Computed values

| Formula | Space group | System | Method | Remark | Long-time d-shell moment in the paramagnet (maximum over sites) [Bohr magnetons] | Highest instantaneous on-site magnetic moment of the d electrons [Bohr magnetons] |
|---|---|---|---|---|---|---|
| Cl6 Ge1 Mn1 Tl2 | No. 148 | neutral Cl interstitial (Cl$_{i}$), 30 atoms per supercell | PBEsol+DMFT | not the ground state | 4.842 | 4.858 |
| trirutile Ta$_2$VO$_6$ | - | Sb incorporated on the vanadium sublattice (Sb$_{V}$), 1 out of 4 | PBEsol+DMFT | not the ground state | 2.893 | 2.991 |